First-principles data

crystal & space group & case & method & remark & highest stable charge [e] & lowest stable charge [e] \\
\hline
HfZrO$_4$ & P2$_1$ & substitutional P impurity at the Hf site (PHf), alloy with an ordered atomic arrangement & HSE & this method missed its lab check & 1 & -1 \\